Calculated properties

1. Cs2CdSnTeSe3 in #36: DFT-HSE06 volume 36.3 Å³ per atom
2. CV2 in P-3m1, +2.4% uniaxial strain along [0001], other dimensions held: DFT-HSE06 computed band gap 0.00 eV [measured: unstrained VC0.5 (alloy, orthorhombic, Pbcn): band gap = 0 eV (a metal, no gap)]
3. Ba3Sr3Zn2CdIn3 in #44: PET-OMAD-S (machine-learned potential) (remark: without LO-TO splitting) top optical phonon 109 cm⁻¹
4. AsNO in #9: mTASK (remark: doubtful) hole mass (harmonic mean over directions) 2.714 m_e
5. Ag2FeGeSe4 in Pmn21: DFT-r2SCAN (remark: not the ground state) net moment 0.50 μB per atom
6. TiV3C3 in R3m: DFT-r2SCAN volume 10.2 Å³ per atom
7. PuCo3 in #166, (0001) biaxial strain, ε = +1.5%: DFT-PBEsol (remark: doubtful) net moment 0.41 μB per atom
8. RuNi2Al3 in #164: HSEsol lowest optical phonon at the zone centre (negative if imaginary) 156.7 cm⁻¹
9. FePdNi2N in #123: DFT (LDA) density of states within about 0.2 eV of the Fermi level 0.974 states/eV per atom, spin polarisation near the Fermi level -35.42 %, largest spin moment on one atom 2.459 μB
10. MnSnGe in I4mm: DFT-PBEsol net moment 0.76 μB per atom
11. InAl3N3P in #8: DFT-r2SCAN volume 15.2 Å³ per atom
12. Hf3Zr2RuN6 in #156: DFT-r2SCAN volume 11.9 Å³ per atom